r2SCAN predicts that Cs2BaTa2O7 [I4/mmm] has a shear modulus of elasticity of 47.8 GPa and an elastic modulus (E) of 117 GPa. PBE+U gives barium monoferrite [Ama2] a theoretical Eg of 2.95 eV. r2SCAN predicts that HfGeTe [P4/nmm] has a formation energy from the elements of -0.73 eV per atom. r2SCAN gives CaNi2C [P6422] a magnetic moment per atom of 0.00 μB/atom. r2SCAN gives LaNi2Si2N [I4/mmm] a formation energy from the elements of -0.97 eV per atom. PBE predicts that Mn3CoN [P-4m2] has a cell volume per atom of 10.8 Å^3/atom. r2SCAN gives CeCoC2 [Amm2] a cell volume per atom of 12.8 Å^3/atom. r2SCAN+U fit to orders, Monte Carlo gives KCoCl3 [Pm-3m] a Néel temperature from energy mapping of 212 K. PBE gives NaYIn2F6 [Fm-3m] a cell volume per atom of 18.1 Å^3/atom. r2SCAN gives K2MgPb [P4/nmm] a density of 2.93 g/cm³, an energy relative to the most stable decomposition products of 17 meV/atom, a cohesion energy of 1.76 eV per atom and a total DOS at the Fermi energy of 0.68 per eV per atom. r2SCAN+U gives LiMnCrO4 [Imma] a magnetic moment per atom of 0.00 μB/atom. PBE gives GaTeI [P21/c] a formation energy from the elements of -0.44 eV per atom. r2SCANh predicts that La2TiO2N2 [I4/mmm] has a theoretical minimum direct band gap of 1.34 eV, a density of 6.54 g/cm³ and an energy relative to the most stable decomposition products of 15 meV/atom. PBE predicts that Na3CoO4 [I-42m] has a density of 2.64 g/cm³, an energy relative to the most stable decomposition products of 20 meV/atom and a cohesion energy of 3.82 eV per atom. HSE06 predicts that Ti2SiO6 [C2] has a formation energy from the elements of -3.03 eV per atom. r2SCAN+rVV10 predicts that sulvanite-type copper tantalum sulfide has a theoretical minimum direct band gap of 2.50 eV. r2SCAN+U gives Na5Cu2Ni3O10 [C2/m] a theoretical minimum direct band gap of 0.93 eV. r2SCAN gives Ca2Cu7S8 [R-3m] (no spin) a cell volume per atom of 16.9 Å^3/atom. r2SCAN+U gives KNiBO3 [P213] a cell volume per atom of 13.1 Å^3/atom. r2SCAN+rVV10 predicts that AcPdBi [F-43m] has a cell volume per atom of 29.5 Å^3/atom. r2SCAN predicts that Ta3W2C4 [R-3m] (nonmagnetic calculation) has a cell volume per atom of 11.6 Å^3/atom. r2SCAN gives TaMn [Pm-3m] a shear modulus of elasticity of 129 GPa and an elastic modulus (E) of 332 GPa. r2SCAN+rVV10 predicts that ZnBe3Se4 [I-42m] has a theoretical Eg of 3.07 eV. r2SCAN gives molybdenum dinitride [P-6m2] a magnetic moment per atom of 0.00 μB/atom.